Within a photodiode's simulation (drift-diffusion from r2SCAN and HSE06, with an input set by hand), Bi₁₂GeO₂₀ (I4̄) (wavelength: 248, thickness: 2000, diameter: 50, bias: 3, gap: HSE06, bands: semilocal, permittivity: 40) (remark: with an input set by hand) is found to have a QE (λ = 248 nm) of 100 %.